First-principles data

| formula | symmetry | theory | volume [Å3/atom] |
|---|---|---|---|
| La3AlGe | Pmc21 | DFT-PBEsol | 28.5 |